At the r2SCAN meta-GGA level, tetragonal palladium(II) selenide (PdSe) (P4_2/m) shows a 16 component of the elastic stiffness tensor in Voigt notation of -11.3 GPa.
According to r2SCAN meta-GGA, monoclinic Pt4SiB (C2/m) has a 11 component of the elastic stiffness tensor in Voigt notation of 478 GPa, a 12 component of the elastic stiffness tensor in Voigt notation of 107 GPa, a 13 component of the elastic stiffness tensor in Voigt notation of 141 GPa, a 22 component of the elastic stiffness tensor in Voigt notation of 496 GPa, a 23 component of the elastic stiffness tensor in Voigt notation of 134 GPa and a 33 component of the elastic stiffness tensor in Voigt notation of 479 GPa.
According to r2SCAN meta-GGA, Y6CrGe2S14 (P1) has a 44 component of the elastic stiffness tensor in Voigt notation of 36.6 GPa, a 55 component of the elastic stiffness tensor in Voigt notation of 43.8 GPa, a 66 component of the elastic stiffness tensor in Voigt notation of 42.7 GPa, a 14 component of the elastic stiffness tensor in Voigt notation of -1.2 GPa, a 15 component of the elastic stiffness tensor in Voigt notation of -2.5 GPa and a 16 component of the elastic stiffness tensor in Voigt notation of 0.0 GPa.
According to r2SCAN meta-GGA, orthorhombic Yb2FeC4 (Ibam) has a 11 component of the elastic stiffness tensor in Voigt notation of 236 GPa, a 12 component of the elastic stiffness tensor in Voigt notation of 81.6 GPa, a 13 component of the elastic stiffness tensor in Voigt notation of 33.0 GPa, a 22 component of the elastic stiffness tensor in Voigt notation of 156 GPa, a 23 component of the elastic stiffness tensor in Voigt notation of 32.6 GPa and a 33 component of the elastic stiffness tensor in Voigt notation of 270 GPa.